Computed values

| formula | system | functional | remark | C_Q (e²qQ/h) of ¹⁷O [MHz] | quadrupolar asymmetry parameter ηQ |
|---|---|---|---|---|---|
| low-density a-InGaZnO4 model with ρ = 4.75 g·cm⁻³ | O atom (bonded to 1 In and 2 Zn at 1.92 to 2.12 Å), defect-free quenched configuration #6 | r2SCAN meta-GGA | such values missed their lab check; a learned potential made the glass | 4.45 | 0.39 |